Simulation summary

Within PBEsol on r²SCAN geometries, the mean line of the regular Ta atoms inside the electrode in a stack of Al2O3 (amorphous) contacted on both sides by TaN(001) (remark: one small model of the interface; the stack has a lower, rebuilt form) is found to have a σ(ΔE_B) over atoms for Ta 4f (initial state) of 0.25 eV.